Calculated properties

formula	system	functional	remark	result
(NH2 + H)/Si(100)-(2×1) (one pair on each dimer, every NH2 on the same side of the row)	etch step (*Si)2(*SiH)Si(NH2) + HF(g) → (*Si)2SiF(NH2) + *SiH2 (HF breaking the Si-Si dimer bond), 1.18 nm² surface cell	r²SCAN+rVV10	-	Si-F distance at the transition state (a bond that the reaction forms) 2.26 Å; Si-H distance at the transition state (a bond that the reaction forms) 1.74 Å; scissile F–H bond length in the transition structure 1.29 Å; scissile Si–Si bond length in the transition-state geometry 2.96 Å; lower bound on the imaginary frequency of the transition state 1001 cm⁻¹
α-cristobalite SiO2(101) with mixed OSiMe3/OH termination (2.4 and 2.4 nm⁻², respectively)	etch step (*O)Si(CH3)3 + FNO(g) → (*O)SiF(CH3)2 + CH3(NO)(g) (FNO replacing CH3), 1.63 nm² surface cell	r²SCAN+rVV10	-	interatomic Si-F distance in the activated complex (bond made by the reaction) 1.80 Å; interatomic C-N distance in the activated complex (bond made by the reaction) 2.26 Å; F-N separation at the saddle point (bond broken in the reaction) 2.07 Å; Si-C separation at the saddle point (bond broken in the reaction) 2.14 Å; lower bound on the imaginary frequency of the transition state 122 cm⁻¹
β-Si3N4(0001) (NH2: 6.0 nm⁻², NH: 6.0 nm⁻²)	etch step (*N)2(*NH)Si(OCH3) + HF(g) → (*N)2(*NH)SiF + CH3OH(g) (HF replacing OCH3), 1.50 nm² surface cell	r²SCAN+rVV10	-	Si-F distance at the transition state (a bond that the reaction forms) 2.23 Å; O-H distance at the transition state (a bond that the reaction forms) 1.05 Å; scissile F–H bond length in the transition structure 1.30 Å; scissile Si–O bond length in the transition structure 1.95 Å; lower bound on the imaginary frequency of the transition state 285 cm⁻¹
2×1-reconstructed Si0.5Ge0.5(100) surface, one F per dimer atom	etch step F(g) → F (on its neighbour Si), with the surface's Si-Si parted (the first reaction of F• near the Ge-Si dimer bond of (*Ge)2(*SiF)GeF), 1.22 nm² surface cell	r²SCAN+rVV10	its electronic state is in doubt; one random arrangement of the alloy; the etchant has already bound at the start; the saddle may be that of another motion	interatomic Si-F distance in the activated complex (bond made by the reaction) 2.15 Å; lower bound on the imaginary frequency of the transition state 191 cm⁻¹